Calculated properties

Calculations on Pd (palladium) with GGA-PBEsol yield a Voigt–Reuss–Hill shear modulus of 51.66 GPa, a Young's modulus (Voigt–Reuss–Hill average) of 143.0 GPa, an elastic stiffness constant C<sub>11</sub> of 243.7 GPa, an elastic stiffness constant C<sub>12</sub> of 186.7 GPa, an elastic stiffness constant C<sub>44</sub> of 76.85 GPa and a ν<sub>H</sub> of 0.384. Experimentally, it has a shear modulus of 43 GPa (polycrystal, 298 K, coarse-grained, ultrasonic), a Young's modulus of 115 GPa, a C11 of 227.1 GPa (single crystal, 300 K), a C12 of 176 GPa (cubic, single crystal), a C44 of 71.37 GPa (single crystal, 293 K, ultrasonic) and a Poisson's ratio of 0.39 (fcc, 298 K, annealed).
With r²SCAN, we obtain for ordered CsBr<sub>0.5</sub>Cl<sub>0.5</sub> (Fm-3m, No. 225) a Voigt–Reuss–Hill shear modulus of 9.37 GPa, a Young's modulus (Voigt–Reuss–Hill average) of 23.75 GPa, a highest Γ-point phonon frequency of the simulation cell of 99.96 cm-1, an alloy formation enthalpy from the Pm-3m parent compounds CsBr and CsCl of 8.089 meV/atom, a ν<sub>H</sub> of 0.267 and a longitudinal wave speed c<sub>L</sub> in a polycrystal of 2.664 km s⁻¹.
With GGA-PBE, we obtain for ordered AlP<sub>0.2</sub>As<sub>0.6</sub>Sb<sub>0.2</sub> (Imm2, No. 44) a Voigt–Reuss–Hill shear modulus of 38.18 GPa, a Young's modulus (Voigt–Reuss–Hill average) of 95.92 GPa, a ν<sub>H</sub> of 0.256, an estimated Vickers hardness (empirical correlation) of 5.765 GPa and a longitudinal wave speed c<sub>L</sub> in a polycrystal of 5.756 km s⁻¹.
Calculations on ordered CoGe<sub>0.125</sub>Si<sub>0.875</sub> (R3, No. 146) with GFN1-xTB (tight binding) yield a Voigt–Reuss–Hill shear modulus of 72.76 GPa, a Young's modulus (Voigt–Reuss–Hill average) of 193.8 GPa, an elastic stiffness constant C<sub>11</sub> of 287.2 GPa, an elastic stiffness constant C<sub>12</sub> of 142.7 GPa, an elastic stiffness constant C<sub>13</sub> of 148.5 GPa and an elastic stiffness constant C<sub>33</sub> of 271.2 GPa.
With PET-OMAD-S (machine-learned potential), we obtain for Zr<sub>6</sub>C<sub>2</sub>PN (R3, No. 146) a Voigt–Reuss–Hill shear modulus of 86.76 GPa, a Young's modulus (Voigt–Reuss–Hill average) of 219.6 GPa, a highest Γ-point phonon frequency of the simulation cell of 564.4 cm-1 and an alloy formation enthalpy from the R3c parent compounds Zr<sub>3</sub>CN and Zr<sub>3</sub>CP of 13.18 meV/atom.
Calculations on Sn2Si3Ge5 (Imm2) with AM05 yield a Voigt–Reuss–Hill shear modulus of 46.10 GPa, a Young's modulus (Voigt–Reuss–Hill average) of 111.7 GPa, a ν<sub>H</sub> of 0.212 and an estimated Vickers hardness (empirical correlation) of 6.962 GPa.
With MACE-MPA-0 (machine-learned potential), we obtain for Rb4IrCuC4 (P-3m1) a Voigt–Reuss–Hill shear modulus of 16.47 GPa, a Young's modulus (Voigt–Reuss–Hill average) of 42.93 GPa, an elastic stiffness constant C<sub>11</sub> of 40.67 GPa, an elastic stiffness constant C<sub>12</sub> of 15.90 GPa, an elastic stiffness constant C<sub>13</sub> of 6.99 GPa and an elastic stiffness constant C<sub>33</sub> of 272.4 GPa.
With GFN1-xTB (tight binding), we obtain for GeC<sub>7</sub> (P-43m, No. 215) a Voigt–Reuss–Hill shear modulus of 280.7 GPa, a Young's modulus (Voigt–Reuss–Hill average) of 676.9 GPa, a ΔH<sub>mix</sub> from the Fd-3m end members Ge and C of 960.4 meV/atom, a ν<sub>H</sub> of 0.206, an estimated Vickers hardness (empirical correlation) of 42.38 GPa and a longitudinal wave speed c<sub>L</sub> in a polycrystal of 12.89 km s⁻¹.
With MACE-MPA-0+D3(BJ) (machine-learned potential), we obtain for ordered W<sub>0.5</sub>Mo<sub>0.5</sub>Se<sub>1.5</sub>Te<sub>0.5</sub> (P2/m, No. 10) a Voigt–Reuss–Hill shear modulus of 31.61 GPa and a Young's modulus (Voigt–Reuss–Hill average) of 80.18 GPa.
Calculations on SSb$_{2}$SeTe (P2/m, No. 10) with PET-MAD-S 1.6+D3(BJ) (machine-learned potential) yield a Voigt–Reuss–Hill shear modulus of 19.67 GPa, a Young's modulus (Voigt–Reuss–Hill average) of 49.93 GPa, a highest Γ-point phonon frequency of the simulation cell of 248.5 cm-1, an alloy formation enthalpy from the R-3m parent compounds Sb<sub>2</sub>Se<sub>2</sub>Te and Sb<sub>2</sub>S<sub>2</sub>Te of 1.294 meV/atom and a ν<sub>H</sub> of 0.270.
With PET-OMat-S (machine-learned potential), we obtain for Sc<sub>3</sub>B<sub>5</sub>As<sub>7</sub>P (Pm, No. 6) a Voigt–Reuss–Hill shear modulus of 35.90 GPa, a Young's modulus (Voigt–Reuss–Hill average) of 87.89 GPa, a highest Γ-point phonon frequency of the simulation cell of 679.4 cm-1 and an alloy formation enthalpy from the Pm parent compounds Sc<sub>3</sub>B<sub>5</sub>As<sub>8</sub> and Sc<sub>3</sub>B<sub>5</sub>P<sub>8</sub> of 3.079 meV/atom.
With PET-MAD-S 1.6+D3(BJ) (machine-learned potential), we obtain for CuAu-ordered In<sub>0.5</sub>Ga<sub>0.5</sub>Sb (P-4m2, No. 115) a Voigt–Reuss–Hill shear modulus of 23.78 GPa, a Young's modulus (Voigt–Reuss–Hill average) of 60.89 GPa, an elastic stiffness constant C<sub>11</sub> of 81.70 GPa, an elastic stiffness constant C<sub>12</sub> of 20.22 GPa, an elastic stiffness constant C<sub>13</sub> of 36.00 GPa and an elastic stiffness constant C<sub>33</sub> of 67.85 GPa.
With PET-OMAD-S (machine-learned potential), we obtain for ordered Na<sub>0.5</sub>Li<sub>0.5</sub>Ca<sub>3</sub>N (P-6m2, No. 187) a Voigt–Reuss–Hill shear modulus of 7.17 GPa, a Young's modulus (Voigt–Reuss–Hill average) of 19.45 GPa, an elastic stiffness constant C<sub>11</sub> of 35.32 GPa, an elastic stiffness constant C<sub>12</sub> of 14.32 GPa, an elastic stiffness constant C<sub>13</sub> of 3.75 GPa and an elastic stiffness constant C<sub>33</sub> of 100.3 GPa.
Calculations on scandium aluminum gallium nitride (Sc<sub>4</sub>AlGaN<sub>6</sub>) (Cm, No. 8) with PET-OMAD-S (machine-learned potential) yield a Voigt–Reuss–Hill shear modulus of 133.7 GPa, a Young's modulus (Voigt–Reuss–Hill average) of 331.4 GPa, a highest Γ-point phonon frequency of the simulation cell of 697.9 cm-1, an alloy formation enthalpy from the C2/m parent compounds Sc<sub>5</sub>GaN<sub>6</sub> and Al<sub>5</sub>GaN<sub>6</sub> of 38.01 meV/atom, a ν<sub>H</sub> of 0.239 and a longitudinal wave speed c<sub>L</sub> in a polycrystal of 9.022 km s⁻¹.
Calculations on ZrSnS2Se2 (Pm) with PBE+D3(BJ) (remark: doubtful) yield a Voigt–Reuss–Hill shear modulus of 16.32 GPa, a Young's modulus (Voigt–Reuss–Hill average) of 42.08 GPa and a ν<sub>H</sub> of 0.289.
With PET-OMAD-S (machine-learned potential), we obtain for the Sr-Ca-La compound Sr<sub>6</sub>Ca<sub>5</sub>La<sub>3</sub> (Pm, No. 6) a Voigt–Reuss–Hill shear modulus of 7.24 GPa, a Young's modulus (Voigt–Reuss–Hill average) of 18.92 GPa, a highest Γ-point phonon frequency of the simulation cell of 156.2 cm-1 and an alloy formation enthalpy from the R3m parent compounds Sr<sub>3</sub>Ca<sub>4</sub> and Sr<sub>3</sub>La<sub>4</sub> of 73.96 meV/atom.
Calculations on GeSnO4 (P21/c) with GGA-PBE yield a Voigt–Reuss–Hill shear modulus of 99.32 GPa and a Young's modulus (Voigt–Reuss–Hill average) of 251.9 GPa.
With EAM (force field), we obtain for ordered Zr<sub>0.5</sub>Ti<sub>0.5</sub>Cu (Cm, No. 8) (remark: doubtful: it relaxed to a cell whose proportions differ from the given one's by over 8%) a Voigt–Reuss–Hill shear modulus of 21.25 GPa and a Young's modulus (Voigt–Reuss–Hill average) of 59.90 GPa.
Calculations on ScGaO3 (C2/m) with SevenNet-l3i5 (machine-learned potential) yield a Voigt–Reuss–Hill shear modulus of 63.47 GPa, a Young's modulus (Voigt–Reuss–Hill average) of 166.1 GPa, a ν<sub>H</sub> of 0.308, a longitudinal wave speed c<sub>L</sub> in a polycrystal of 7.178 km s⁻¹, an isotropic aggregate V<sub>S</sub> of 3.779 km s⁻¹ and a Debye characteristic temperature from elastic data of 547.2 K.
With PET-OMat-S (machine-learned potential), we obtain for ordered In<sub>0.5</sub>Al<sub>1.5</sub>BP<sub>3</sub> (Cm, No. 8) a Voigt–Reuss–Hill shear modulus of 54.60 GPa, a Young's modulus (Voigt–Reuss–Hill average) of 136.8 GPa and a highest Γ-point phonon frequency of the simulation cell of 685.6 cm-1.
Calculations on Si<sub>3</sub>Ge<sub>2</sub>Sn (P3m1, No. 156) with PET-OMAD-S (machine-learned potential) yield a Voigt–Reuss–Hill shear modulus of 33.93 GPa, a Young's modulus (Voigt–Reuss–Hill average) of 87.32 GPa, an elastic stiffness constant C<sub>11</sub> of 119.3 GPa, an elastic stiffness constant C<sub>12</sub> of 44.95 GPa, an elastic stiffness constant C<sub>13</sub> of 38.58 GPa and an elastic stiffness constant C<sub>33</sub> of 131.7 GPa.
With GGA-PBE, we obtain for ordered Cs<sub>0.5</sub>Na<sub>0.5</sub>F (R-3m, No. 166) a Voigt–Reuss–Hill shear modulus of 10.16 GPa, a Young's modulus (Voigt–Reuss–Hill average) of 27.15 GPa, an elastic stiffness constant C<sub>11</sub> of 38.01 GPa, an elastic stiffness constant C<sub>12</sub> of 25.56 GPa and an elastic stiffness constant C<sub>13</sub> of 17.31 GPa.
Calculations on cubic perovskite BaRuO3 (Pm-3m) with MACE-MPA-0 (machine-learned potential) yield a Voigt–Reuss–Hill shear modulus of 60.94 GPa, a Young's modulus (Voigt–Reuss–Hill average) of 162.0 GPa, an elastic stiffness constant C<sub>11</sub> of 218.3 GPa, an elastic stiffness constant C<sub>12</sub> of 128.3 GPa, an elastic stiffness constant C<sub>44</sub> of 74.66 GPa and a ν<sub>H</sub> of 0.329.
Calculations on indium aluminum gallium nitride (In<sub>3</sub>AlGa<sub>2</sub>N<sub>6</sub>) (P31m, No. 157) with PET-OMat-S (machine-learned potential) yield a Voigt–Reuss–Hill shear modulus of 76.95 GPa, a Young's modulus (Voigt–Reuss–Hill average) of 194.8 GPa, a highest Γ-point phonon frequency of the simulation cell of 675.8 cm-1, an alloy formation enthalpy from the P3m1 parent compounds InGaN<sub>2</sub> and InAlN<sub>2</sub> of -1.173 meV/atom, a ν<sub>H</sub> of 0.266 and an estimated Vickers hardness (empirical correlation) of 11.62 GPa.